{"compound": "low-density non-crystalline InGaZnO4 (mass density 4.75 g/cm³)", "system": "Zn atom (bonded to 4 O at 1.90 to 2.05 Å), defect-free, melt-quenched sample 7", "method": "r2SCAN", "remark": "such values missed their lab check; a learned potential made the glass", "⁶⁷Zn quadrupole coupling C_Q (eQV_zz/h) [MHz]": 23.0, "quadrupolar asymmetry parameter η_Q": 0.81}